First-principles data

Within HSE06, a phosphorus-site vacancy (V_P) in gallium(III) phosphide (charge -2, spin 1/2, about C2 symmetry, nucleus: Ga with 4 P at 2.37 to 2.39 Å, 4.26 Å from the atom with the most spin, mean of 2 alike) (remark: this charge is never the stable one; the isotropic part lacks core polarization) is found to have an isotropic hyperfine parameter a(⁶⁹Ga) of 179 MHz and an axial hyperfine coupling constant b of ⁶⁹Ga (with A∥ = a + 2b) of 5.77 MHz.
Within a collision-limit estimate on CCSD(T)//PBE0-D3(BJ) with Lindemann falloff, the gas-phase reaction SiCl3OCH3 → SiCl3OCH2 + H (remark: not checked against measurements) is found to have a log10 of an upper bound on the rate constant in s⁻¹ at 300 °C, in 100 Pa of N2 of -20.3.